r²SCAN+rVV10 predicts that NbCr2Se6 (space group C2/m) has a volume of 21.2 Å³/atom.
DFT-r2SCAN predicts that Sc6Ga2O (space group Fm-3m) has a volume of 18.5 Å³/atom.
DFT-PBEsol predicts that MgNi6As2P2 (space group Amm2) has a volume of 12.4 Å³/atom.
DFT-r2SCAN gives ZrTi5Ge3 (space group Amm2) a volume of 17.1 Å³/atom.
DFT-PBEsol predicts that RbSrSb (space group P4/nmm) has a volume of 44.3 Å³/atom.
SevenNet-l3i5 (machine-learned potential) predicts that HfAu4Ga (space group Cmmm) has a volume of 18.3 Å³/atom.
DFT-PBEsol gives BaMgPF (space group P4/nmm) a volume of 21.5 Å³/atom.
DFT-HSE06 gives Pb4CdSe2STe2 (space group Cm) a volume of 29.4 Å³/atom.
CHGNet 0.3.0 (machine-learned potential) predicts that Na2Li2NpO5 (space group Cm) has a volume of 12.3 Å³/atom.
EAM (force field) predicts that Fe2Pt2Cu5Ni (space group Pm) has a volume of 12.1 Å³/atom.
DFT-PBEsol gives Ta3NbPt8 (space group Immm) a volume of 15.9 Å³/atom.
PET-OMat-S (machine-learned potential) gives InGa3AsBi3 (space group Amm2) a volume of 32.6 Å³/atom.